formula & symmetry & method & result \\
\hline
HfTi$_{2}$Ru$_{3}$ & #123 & r²SCAN & average volume per atom 15.2 Å3/atom \\
CsLaO$_{2}$ & #166 & r²SCAN & electronic dielectric constant 3.80; frequency of the lowest-lying optical mode 44 cm^-1; highest vibrational frequency 450 cm^-1 \\
Zr2TlN MAX phase & - & r²SCAN & average volume per atom 17.7 Å3/atom \\
Zr$_{4}$PdCd & #123 & r²SCAN & theoretical density 7.59 g cm⁻³; decomposition energy (negative if stable) 1 meV atom⁻¹; cohesive energy 4.96 eV per atom; total density of states (TDOS) at E$_{F}$ 0.72 per eV per atom \\
LuNiSi$_{2}$ & #63 & r²SCAN & flat-surface absorptance averaged over the solar spectrum 46 %; −ε$_{1}$/ε$_{2}$ at 633 nm 0.00; reflectance at 633 nm 45 % \\
Cs$_{2}$TiGe$_{3}$O$_{9}$ & #188 & r2SCAN+rVV10 & ΔE$_{f}$ -2.21 eV per atom \\
MnAgAs & #129 & r²SCAN & decomposition energy (negative if stable) 77 meV atom⁻¹ \\
Mg2PBr & I-42d & r2SCAN+rVV10 & theoretical density 2.48 g cm⁻³; decomposition energy (negative if stable) 180 meV atom⁻¹; cohesive energy 3.13 eV per atom \\